At the r2SCAN level, tetragonal Pt12FeHf3 (P4/mmm, tetragonal) shows an electronic DOS in a window of about ±0.4 eV centered on the Fermi energy of 0.388 states/eV per atom, a spin polarization near E_F of -24.37 % and a maximum local spin moment of 3.707 Bohr magnetons.

At the mBEEF level, Te-site Bi (next to 2 Ge, 3 In and 1 Sn) in monoclinic SnIn2GeTe4 (P2/m, monoclinic) (6.25% Bi) shows an electronic DOS in a window of about ±0.4 eV centered on the Fermi energy of 0.405 states/eV per atom.

According to r2SCAN, a neutral Pt vacancy in rhombohedral Ga4PtRu3 (R-3m, rhombohedral) (32-atom cell) has an electronic DOS in a window of about ±0.4 eV centered on the Fermi energy of 0.379 states/eV per atom.

At the r2SCAN level, a neutral Al vacancy (10-fold site) in trigonal Al6CoGe2 (P31m, trigonal) (27-atom cell) shows an electronic DOS in a window of about ±0.4 eV centered on the Fermi energy of 0.293 states/eV per atom.

According to r2SCAN, tetragonal PtTi2Si2 (P4/mbm, tetragonal) has an electronic DOS in a window of about ±0.4 eV centered on the Fermi energy of 0.562 states/eV per atom.

According to BEEF-vdW, neutral antisite Mg on the Pd sublattice (site 1 of 3) in tetragonal In3Pd4MgBa2 (P-4m2, tetragonal) (30-atom cell) has an electronic DOS in a window of about ±0.4 eV centered on the Fermi energy of 0.575 states/eV per atom.

At the PBEsol level, orthorhombic Co5Fe2Si (Pbam, orthorhombic) shows an electronic DOS in a window of about ±0.4 eV centered on the Fermi energy of 0.856 states/eV per atom, a spin polarization near E_F of -9.59 %, a Voigt–Reuss–Hill shear modulus of 92.58 GPa, an E_VRH of 244.3 GPa, a maximum local spin moment of 2.589 Bohr magnetons and a Poisson's ratio (Hill) of 0.319.

According to rSCAN, a neutral Ta vacancy (site 2 of 2) in orthorhombic ordered Ta0.75Nb0.25W (Pmmm, orthorhombic) (32-atom cell) has an electronic DOS in a window of about ±0.4 eV centered on the Fermi energy of 0.761 states/eV per atom.

At the BEEF-vdW level, tetragonal Au2Ta3 (I4/mmm, tetragonal) shows an electronic DOS in a window of about ±0.4 eV centered on the Fermi energy of 0.599 states/eV per atom.

According to HSE06, Zn substituting for Cu in TaNb4Cu4Si4 (I4/m) (1 in 8) has an electronic DOS in a window of about ±0.4 eV centered on the Fermi energy of 0.233 states/eV per atom.

At the SCAN+rVV10 level, rhombohedral AlGa2Ca4 (R-3m, rhombohedral) shows an electronic DOS in a window of about ±0.4 eV centered on the Fermi energy of 0.592 states/eV per atom.

At the optB86b-vdW level, N-site P (next to 2 Hf, 3 Sc and 1 Zr) in rhombohedral ZrHf3Sc4N8 (R-3m, rhombohedral) (1 in 16) shows an electronic DOS in a window of about ±0.4 eV centered on the Fermi energy of 0.241 states/eV per atom.

At the vdW-DF2 level, Sb-site As in tetragonal Ba2SbTe5 (I4mm, tetragonal) (1 in 4) shows an electronic DOS in a window of about ±0.4 eV centered on the Fermi energy of 0.335 states/eV per atom.

According to HSE06, La-site Ba in tetragonal Ga3NiLa (I4mm, tetragonal) (1 in 5) has an electronic DOS in a window of about ±0.4 eV centered on the Fermi energy of 0.391 states/eV per atom.

According to HSEsol, N-site C in hexagonal AlSc2N (P6_3/mmc, hexagonal) (12.5% C) has an electronic DOS in a window of about ±0.4 eV centered on the Fermi energy of 0.408 states/eV per atom.

At the HSE06 level, Zn at a substitutional site in alpha-Sn (Fd-3m, cubic) (1 in 32) (remark: doubtful) shows an electronic DOS in a window of about ±0.4 eV centered on the Fermi energy of 0.232 states/eV per atom.

According to r2SCAN, Ir substituting for Pt in PtNiAl3 (P3m1) (1 in 6) has an electronic DOS in a window of about ±0.4 eV centered on the Fermi energy of 0.232 states/eV per atom.

According to HSE06, monoclinic Pd5Ba2B4 (C2/m, monoclinic) has an electronic DOS in a window of about ±0.4 eV centered on the Fermi energy of 0.212 states/eV per atom.

At the MGGAC level, La substituting for Y in YAl6 (P4/nbm) (1 in 4) shows an electronic DOS in a window of about ±0.4 eV centered on the Fermi energy of 0.226 states/eV per atom.

At the r2SCAN level, Pd-site Pt (11-fold site) in hexagonal Pd6ZrSi4 (P-6m2, hexagonal) (1 in 36) shows an electronic DOS in a window of about ±0.4 eV centered on the Fermi energy of 0.375 states/eV per atom.

At the PBEsol level, Ta-site Nb (site 1 of 3) in trigonal MoTaC2 (P3, trigonal) (1 in 9) shows an electronic DOS in a window of about ±0.4 eV centered on the Fermi energy of 0.314 states/eV per atom.

At the BEEF-vdW level, I substituting for Se (site 3 of 5) in Ti3Se5 (P-1) (1 in 20) shows an electronic DOS in a window of about ±0.4 eV centered on the Fermi energy of 0.694 states/eV per atom.

According to r2SCAN, O substituting for N in Hf3ZrCN3 (Pm-3m) (1 in 12) has an electronic DOS in a window of about ±0.4 eV centered on the Fermi energy of 0.266 states/eV per atom.

According to r2SCAN, Ca-site La in tetragonal Pd4CaP2 (P4_2/mnm, tetragonal) (25% La) has an electronic DOS in a window of about ±0.4 eV centered on the Fermi energy of 0.513 states/eV per atom.